Al(EtCp)Cl2 adsorbed on Al-terminated Ni2Al3(10-11) was studied in detailed balance with unit sticking on r2SCAN+rVV10//rev-vdW-DF2 (remark: the same calculation in rev-vdW-DF2 missed its lab check on binding energies), where its log10(k_d/s⁻¹) for desorption at 200 °C equals -8.8, its log10(k_d/s⁻¹) for desorption at 300 °C equals -4.3 and its log10(k_d/s⁻¹) for desorption at 400 °C equals -1.2.

Cu(acac)2 adsorbed on Al/Cu-terminated η2-CuAl(001) (axes b < c < a) (acac: acetylacetonate) was studied in detailed balance with unit sticking on optB88-vdW//rev-vdW-DF2 (remark: the same calculation in rev-vdW-DF2 missed its lab check on binding energies), where its log10(k_d/s⁻¹) for desorption at 200 °C equals -31.4, its log10(k_d/s⁻¹) for desorption at 300 °C equals -22.7 and its log10(k_d/s⁻¹) for desorption at 400 °C equals -16.7.